Computed values

crystal; case; functional; remark; result
amorphous SiO2 with a methylated surface, used as a model of SiOCH, having 2.8 Si-CH3 and 1.4 OH per square nanometer; hydridodimethylaluminium adsorbed, simulation cell cross-section 1.45 nm²; r²SCAN+rVV10; "one patch of a glass that a learned potential made; the slab may have a lower form"; "change in the surface-normal dipole moment per cell on adsorption, positive if its positive end is on the vacuum side -0.34 e Å; zero-point vibrational energy correction to E_ads 0.07 eV; ΔS_ads (harmonic, 250 °C, 1 bar) -181 J/(mol K)"
the reaction CC(O)CO* → CC(C)O* + O* on Mo(111); -; rev-vdW-DF2; not checked against measurements; reaction energy at infinite separation of the adsorbed species -0.86 eV